{"compound": "gaseous Fe(C2Me2)(CO)4", "system": "name: (2-butyne)tetracarbonyliron", "method": "ωB97M-V without VV10//ωB97X-D3(BJ)", "permanent dipole moment (PDM) [D]": 2.23}
{"compound": "gaseous SiF4(thf)", "system": "thf: tetrahydrofuran", "method": "PBE0-D3(BJ)", "dipole moment of the molecule, μ [D]": 5.79}
{"compound": "gaseous Pt(CH3)2(NH2)Cp", "method": "ωB97X-D3(BJ)", "electric dipole magnitude [D]": 1.86}
{"compound": "gaseous Ta(CH3O)2F3", "method": "ωB97X-D3(BJ)", "electric dipole magnitude [D]": 3.81}
{"compound": "gaseous CdI2", "system": "from the crystal with space group P3m1, 13 formula units per primitive cell", "method": "rev-vdW-DF2", "magnitude of the molecular dipole [D]": 0.00}
{"compound": "gaseous Dy(C5Me5)2(allyl)", "system": "from the crystal with space group I-4, 4 formula units per primitive cell", "method": "rev-vdW-DF2", "magnitude of the molecular dipole [D]": 1.52, "d_avg(Dy–C) [Å]": 2.642}
{"compound": "gaseous Al(CH3CH(CH3)O)(GeH2CH3)(CH3)", "method": "ωB97X-D3(BJ)", "electric dipole magnitude [D]": 0.69}
{"compound": "gaseous InMe2(iPr-amd)", "system": "name: (N,N'-diisopropylacetamidinato)dimethylindium", "method": "ωB97M-V without VV10//ωB97X-D3(BJ)", "permanent dipole moment (PDM) [D]": 2.42}